| crystal | symmetry | case | experiment | theory | result |
|---|---|---|---|---|---|
| Ba3NaO | P63/mmc | - | - | r²SCAN | crystallographic density D_x 3.58 g/cm3; formation energy ΔE_cp relative to the most competing phases 92 meV per atom; E_coh 3.06 eV/atom; electronic density of states at the Fermi level N(E_F) 0.89 per eV per atom |
| Mg4ZnSe5 | R3m | - | - | HSE | theoretical direct gap E_g^dir 3.02 eV |
| 4H-stannic sulfide | - | (0001) slab | SnS2 (P-3m1): ionisation energy 6.54 eV, electron affinity 4.2 eV | HSE06, as a correction to r²SCAN+rVV10 | ionisation energy calculated with HSE06 7.21 eV; HSE06 electron affinity 5.22 eV |
| AgGaHg2S4 | I-42m | - | - | the study of doping limits (r²SCAN+rVV10, against HSE06's band edges) | n-type doping limit below the conduction band minimum -0.11 eV; lowest Fermi level attainable by p-type doping, referenced to the VBM 0.56 eV; lesser of the p-type doping limit above E_V and the n-type doping limit below E_C -0.11 eV |
| FeCo4Ga3 | P4/mmm | - | - | r²SCAN | crystallographic density D_x 8.93 g/cm3; formation energy ΔE_cp relative to the most competing phases 18 meV per atom; E_coh 4.21 eV/atom; electronic density of states at the Fermi level N(E_F) 0.25 per eV per atom |
| V12Ni | R-3m | - | - | revTPSS | net spin moment 0.1 μ_B/atom |
| AlB8Ta3 | P6/mmm | - | - | r²SCAN | crystallographic density D_x 10.18 g/cm3; formation energy ΔE_cp relative to the most competing phases 116 meV per atom; E_coh 6.91 eV/atom; electronic density of states at the Fermi level N(E_F) 0.27 per eV per atom |
| Ir2Si2Th | P4/nmm | (1 1 2) slab | - | r²SCAN | surface energy per unit area 1.7 J/m^2 |
| AgAlTe2 | I-42d | face: (1 0 2) | - | a search for surface states (r²SCAN+rVV10) | theoretical surface bandgap E_g 1.40 eV |
| KOTl | C2/m | - | - | r²SCAN+rVV10 | formation enthalpy -1.1 eV/atom |
| AlAsSeZn | Pmn21 | - | - | r²SCAN | net spin moment 0.0 μ_B/atom |
| C2SiTi4 | Cmcm | - | - | r²SCAN+rVV10 | net spin moment 0.0 μ_B/atom |